[r2SCAN] Ga₅La₃ (space group Cmcm, orthorhombic): lanthanum 5d density of states at the Fermi energy per eV per lanthanum atom = 0.83, lanthanum 4f density of states at the Fermi energy per eV per lanthanum atom = 0.066, gallium 4s density of states at the Fermi energy per eV per gallium atom = 0.014, gallium 4p density of states at the Fermi energy per eV per gallium atom = 0.27
[r2SCAN] IrLaZn₂ (space group R3m, rhombohedral): plasma energy = 4.34 eV, root-mean-square Fermi velocity = 4.93 ×10⁵ m/s, figure of merit ρ_0λ = 13.9 ×10⁻¹⁶ Ω m², lowest free-carrier plasma energy = 3.44 eV, Drude plasma energy (maximum over directions) = 4.72 eV, figure of merit ρλ along the optimal transport axis = 11.9 ×10⁻¹⁶ Ω m²
[r2SCAN] Ge₂O₈PaTb (space group I4̄m2, tetragonal): occupation n_4s per Ge atom = 0.6, barycentre of the filled part of the Ge 4s band referenced to the valence band edge E_v = -6.51 eV, occupation n_4p per Ge atom = 0.9, barycentre of the filled part of the Ge 4p band referenced to the valence band edge E_v = -3.57 eV, occupation n_2p per O atom = 4.9, barycentre of the filled part of the O 2p band referenced to the valence band edge E_v = -1.86 eV
[r2SCAN] MgMnZn6 (space group Pmm2): manganese site moment = 3.84 μB